An ordered alloy with Sc on 1 of 16 Ru sites in Ru (P63/mmc) (neutral Ru15Sc cell of symmetry P-6m2, in tension along [0001], other stresses relaxed) was studied in r2SCAN meta-GGA (remark: run without spin, though a magnetic state lies lower at the highest stress), where its volume change at 1% tensile strain equals 0.5 %, its volume change at 2.5% tensile strain equals 1.3 %, its volume change at 5% tensile strain equals 2.8 %, its volume change at 7.5% tensile strain equals 4.3 %, its volume change at 10% tensile strain equals 5.8 % and its volume change at 12.5% tensile strain equals 7.2 %.
Within r2SCAN meta-GGA, cubic zinc sulphide (No. 216) (under [100] uniaxial tensile stress) is found to have a volume change at 15% tensile strain of 4.5 %, a volume change at 17.5% tensile strain of 5.6 %, a volume change at 20% tensile strain of 6.6 %, a volume change at 22.5% tensile strain of 7.8 %, a volume change at 25% tensile strain of 9.1 % and a volume change at 27.5% tensile strain of 10.5 %.
Within r2SCAN meta-GGA, tetragonal silicon dioxide (No. 136) (rutile-type, tension parallel to [001] (other stress components fully relaxed)) is found to have a volume change at 15% tensile strain of 6.9 %.
hexagonal cobalt (No. 194) (pulled along [0001] under a steady isostatic pressure of 8 GPa, otherwise free to deform, stress and strain zeroed after pressurization) was studied in DFT (PBEsol) (remark: past the first instability in PBEsol), where its volume change at 12.5% tensile strain equals 8.0 %, its volume change at 15% tensile strain equals 9.8 %, its volume change at 17.5% tensile strain equals 11.5 %, its volume change at 20% tensile strain equals 13.3 %, its volume change at 22.5% tensile strain equals 15.0 % and its volume change at 25% tensile strain equals 16.8 %.
cubic barium tin oxide (No. 221) (cubic perovskite, [100] uniaxial-stress tensile loading, transverse and shear stresses relaxed) was studied in r2SCAN meta-GGA, where its volume change at 1% tensile strain equals 0.5 %, its volume change at 2.5% tensile strain equals 1.3 % and its volume change at 5% tensile strain equals 2.8 %.
hexagonal tungsten carbide (No. 187) (WC-type, uniaxial strain perpendicular to (11-20), lateral lattice parameters fixed) was studied in r2SCAN meta-GGA, where its volume change at 18% tensile strain equals 18.0 %, its volume change at 21% tensile strain equals 21.0 %, its volume change at 24% tensile strain equals 24.0 %, its volume change at 27% tensile strain equals 27.0 %, its volume change at 30% tensile strain equals 30.0 % and its volume change at 33% tensile strain equals 33.0 %.
AlAs (F-43m) (under a constant hydrostatic pressure of 8 GPa, in shear on (111) along [11-2], other stresses relaxed, stress and strain counted from the hydrostatic state) was studied in r2SCAN meta-GGA, where its change in volume when sheared to 42% strain equals -6.9 %.
Within r2SCAN meta-GGA, an ordered alloy with Sn substituting for 1 of 8 Al atoms in aluminum nitride (No. 186) (wurtzite, neutral Al7SnN8 cell (Cm), pulled along [0001] with lateral and shear stresses relaxed to zero) (remark: the cell distorts with no load, and only one orientation of that was followed) is found to have a volume change at 11.9% tensile strain of 8.6 % and a volume change at 12.5% tensile strain of 9.2 %.
orthorhombic Cu-Sn compound Cu3Sn (No. 59) (D0ₐ-type (b < c < a), uniaxial tensile stress along [001]) was studied in r2SCAN meta-GGA, where its volume change at 15% tensile strain equals 5.4 %, its volume change at 16.2% tensile strain equals 5.9 % and its volume change at 17.5% tensile strain equals 6.3 %.